First-principles data

We ran r2SCAN+rVV10 with HSE06 band edges on monolayer W0.75Mo0.25S2 stacked on monolayer PtS2 and found that its band offset CBM(Mo0.25W0.75S2) − CBM(PtS2) is 0.356 eV.
When monolayer antimonene stacked on monolayer PtTe2 is calculated with r2SCAN+rVV10 with HSE06 band edges, the band offset CBM(antimonene) − CBM(PtTe2) is 0.409 eV.
When Mo0.5W0.5S2 on PtSe2 is calculated with r2SCAN+rVV10 with HSE06 band edges, the band offset CBM(Mo0.5W0.5S2) − CBM(PtSe2) is 0.142 eV.
When monolayer HfSe2 stacked on monolayer GaSe is calculated with r2SCAN+rVV10 with HSE06 band edges, the band offset CBM(HfSe2) − CBM(GaSe) is -1.372 eV.
We ran r2SCAN+rVV10 with HSE06 band edges on monolayer WS2 stacked on monolayer MgPSe3 and found that its band offset CBM(WS2) − CBM(MgPSe3) is -0.242 eV.
When monolayer GaS stacked on monolayer GeH is calculated with r2SCAN+rVV10 with HSE06 band edges, the band offset CBM(GaS) − CBM(GeH) is -0.359 eV.
When monolayer WSTe stacked on monolayer PtSe2 is calculated with r2SCAN+rVV10 with HSE06 band edges, the band offset CBM(WSTe) − CBM(PtSe2) is 0.952 eV.
We ran r2SCAN+rVV10 with HSE06 band edges on monolayer PtSTe stacked on monolayer In2Se3-oct (remark: unreliable, as it has next to no gap) and found that its band offset CBM(PtSTe) − CBM(In2Se3-oct) is 1.326 eV.
When monolayer SnSe2 stacked on monolayer ZrSe3 is calculated with r2SCAN+rVV10 with HSE06 band edges, the band offset CBM(SnSe2) − CBM(ZrSe3) is -0.442 eV.
We ran r2SCAN+rVV10 with HSE06 band edges on monolayer PtTe2 stacked on monolayer HfSSe (remark: unreliable, as it has next to no gap) and found that its band offset CBM(PtTe2) − CBM(HfSSe) is 0.631 eV.
When monolayer WTe2 stacked on monolayer PtTeSe is calculated with r2SCAN+rVV10 with HSE06 band edges, the band offset CBM(WTe2) − CBM(PtTeSe) is 0.673 eV.
We ran r2SCAN+rVV10 with HSE06 band edges on monolayer WS2 stacked on monolayer In2Se3-tet and found that its band offset CBM(WS2) − CBM(In2Se3-tet) is 0.169 eV.